Simulation summary

formula  space group  theory  result
BeSiP<sub>2</sub>  I-42d, no. 122  r2SCAN meta-GGA  highest principal lattice thermal conductivity (LTC) at 300 K from an r2SCAN phonon BTE calculation 131.07 W/(m K)
Sr<sub>3</sub>AlO<sub>4</sub>F  I4/mcm, no. 140  r2SCAN meta-GGA  highest principal lattice thermal conductivity (LTC) at 300 K from an r2SCAN phonon BTE calculation 1.93 W/(m K); κ<sub>L</sub> (avg., isotopically pure, 300 K, r2SCAN-BTE) 1.88 W/(m K); four-phonon scattering rate of heat-carrying phonons normalized to their total rate at 300 K (Boltzmann equation, r2SCAN functional) 23.9 %; Λ<sub>50</sub> at 300 K (phonon BTE, r2SCAN) 2.5 nm; r2SCAN phonon thermal conductivity in the a direction at 300 K from Boltzmann transport theory 1.93 W/(m K); κ<sub>ph</sub>(300 K) parallel to b from the Peierls–Boltzmann equation at the r²SCAN level 1.93 W/(m K)
Ba3(CO3)Cl4  Pnma  r2SCAN meta-GGA  highest principal lattice thermal conductivity (LTC) at 300 K from an r2SCAN phonon BTE calculation 0.81 W/(m K)
Rb<sub>6</sub>MgCl<sub>8</sub>  Fm-3m, no. 225  r2SCAN meta-GGA  highest principal lattice thermal conductivity (LTC) at 300 K from an r2SCAN phonon BTE calculation 0.90 W/(m K); lattice thermal conductivity enhancement on isotopic purification at 300 K (r2SCAN) 0.52 %